Calculated properties

r²SCAN run on orthorhombic BiCu5S4 (Pmmn) finished: nearest-neighbour bond length d(Cu–S) = 2.20 Å, nearest-neighbour bond length d(Bi–S) = 2.64 Å
r²SCAN run on orthorhombic Pd2Pt2P (Ccc2) finished: nearest-neighbour bond length d(Pt–P) = 2.34 Å, nearest-neighbour bond length d(Pd–P) = 2.36 Å
r2SCAN+rVV10 run on Cs2NaZrBr6 (Fm-3m) finished: nearest-neighbour bond length d(Zr–Br) = 2.69 Å, nearest-neighbour bond length d(Na–Br) = 2.84 Å, nearest-neighbour bond length d(Cs–Br) = 3.91 Å
r2SCAN+rVV10 run on cubic Cs2CuAmBr6 (Fm-3m) finished: nearest-neighbour bond length d(Cu–Br) = 2.62 Å, nearest-neighbour bond length d(Am–Br) = 2.86 Å, nearest-neighbour bond length d(Cs–Br) = 3.88 Å
r²SCAN run on cubic LaAgAu2 (Fm-3m) finished: nearest-neighbour bond length d(Ag–Au) = 3.09 Å, nearest-neighbour bond length d(La–Au) = 3.09 Å
r²SCAN run on cubic BaCu3P3 (Pm-3n) finished: nearest-neighbour bond length d(Cu–P) = 2.27 Å, nearest-neighbour bond length d(Ba–Cu) = 3.59 Å
r2SCAN+U run on CsK2WF6 (P21/c) finished: nearest-neighbour bond length d(W–F) = 2.07 Å, nearest-neighbour bond length d(K–F) = 2.60 Å, nearest-neighbour bond length d(Cs–F) = 2.80 Å
r²SCAN run on Sc4Ir3Ag (P4/mmm) finished: nearest-neighbour bond length d(Sc–Ir) = 2.76 Å, nearest-neighbour bond length d(Sc–Ag) = 3.00 Å
r2SCAN+rVV10 run on Sr4SbNTe (Cmcm) finished: nearest-neighbour bond length d(Sr–N) = 2.54 Å, nearest-neighbour bond length d(Sr–Sb) = 3.33 Å, nearest-neighbour bond length d(Sr–Te) = 3.40 Å
r²SCAN run on rhombohedral YSc2Pd4Zn (R-3m) finished: nearest-neighbour bond length d(Pd–Zn) = 2.58 Å, nearest-neighbour bond length d(Sc–Pd) = 2.70 Å, nearest-neighbour bond length d(Y–Pd) = 2.96 Å
r2SCAN+rVV10 run on monoclinic TlAgGeSe3 (P2_1/m) finished: nearest-neighbour bond length d(Ge–Se) = 2.33 Å, nearest-neighbour bond length d(Ag–Se) = 2.61 Å, nearest-neighbour bond length d(Tl–Se) = 3.13 Å
r²SCAN run on La6RuRh (R-3) finished: nearest-neighbour bond length d(La–Ru) = 2.83 Å, nearest-neighbour bond length d(La–Rh) = 2.87 Å